Task: estimate the rev-vdW-DF2//r2SCAN+rVV10 result for H2O adsorbed on a full inhibitor layer of acetic acid (bound by AcOH → C2H3O2* + ½ H2; 7.4 per nm²) on bare W(110) (1.48 nm² cell) (remark: r2SCAN+rVV10 missed its lab check on layers' densities and losses).
Answer: adsorption energy of the intact molecule, negative when bound -0.16 eV

Q: What does r2SCAN+rVV10 give for NH3 adsorbed on a full inhibitor layer of acetic acid (bound by AcOH + OH* → C2H3O2* + H2O; 3.4 per nm²) on amorphous SiO2 with 4.1 OH/nm² (1.45 nm² cell) (remark: this method missed its lab check on layers' densities and losses; one patch of a glass that a learned potential made; the slab has a lower form)?
A: The adsorption energy of the intact molecule, negative when bound is -0.53 eV.